Calculated properties

| crystal | symmetry | case | measured | theory | result |
|---|---|---|---|---|---|
| moganite (SiO2) | - | +1.5% equibiaxial strain in (010), other strain components zero | unstrained SiO2 (amorphous): electronic permittivity = 2.25; unstrained SiO2 (quartz): refractive index = 1.544 (at 589 nm, uniaxial crystal) | r2SCAN+D3(BJ)-ATM | lowest ω_opt(Γ) (< 0 if imaginary) 62.62 cm-1; average electronic part of the relative permittivity 2.374; long-wavelength refractive index n∞ averaged over polarisation directions 1.541 |
| mercury lead chloride (HgPbCl6) | R-3 | at the lattice parameters of HgSnCl6 | - | PBEsol | lowest ω_opt(Γ) (< 0 if imaginary) 37.77 cm-1 |
| Ag7Sn intermetallic | Fm-3m | (111) in-plane biaxial strain of +1.5% | - | HSE12s | lowest ω_opt(Γ) (< 0 if imaginary) 57.27 cm-1 |
| strontium calcium oxide (SrCaO2) | P4/mmm | under 8 GPa pressure | - | PET-OMAD-S (machine-learned potential) | lowest ω_opt(Γ) (< 0 if imaginary) 143.3 cm-1; directionally averaged lattice thermal conductivity κL at room temperature 11.11 W m-1 K-1; phonon thermal conductivity κph in the plane normal to c at room temperature 12.03 W m-1 K-1; c-axis phonon thermal conductivity κph at room temperature 9.280 W m-1 K-1; isotopically pure lattice thermal conductivity κ_pure at room temperature, averaged over x, y and z 11.22 W m-1 K-1 |